Crystal  Symmetry  System  Method  Result
trigonal NaLiTiF6  P312, #149  -  PET-MAD-S 1.6 (machine-learned potential)  average volume per atom 11.4 Å3/atom
Hf2ZrIr6Pt3  C2/m  -0.75% biaxial strain in the (001) plane  HSEsol  average volume per atom 14.9 Å3/atom
orthorhombic TaZrTi2N4  Pmm2, #25  -  SevenNet-l3i5 (machine-learned potential)  VRH shear modulus G 132.7 GPa; VRH Young's modulus 348.9 GPa; VRH Poisson's ratio 0.315; polycrystalline P-wave velocity 7.657 km s⁻¹; polycrystalline shear wave velocity 3.981 km s⁻¹; Debye temperature Θ_D from the average sound velocity 605.6 K
CdSn2Se2Te  P3m1  -3% biaxial strain in the (0001) plane  r²SCAN  average volume per atom 27.0 Å3/atom
InS  C2/m  -  r2SCAN+D3(BJ)  highest phonon frequency at q = 0 for the cell used in the calculation 311.3 cm-1
trigonal SrCdCu2As2  P-3m1, #164  -  PET-OMat-S (machine-learned potential)  heat of formation -0.39 eV per atom
Ni3AgN  Pm-3m  -  HSE06  computed band gap 0.00 eV
tetragonal Al3NAs2  I-4m2, #119  at a pressure of 12 GPa  HSE06  computed lowest direct bandgap 1.353 eV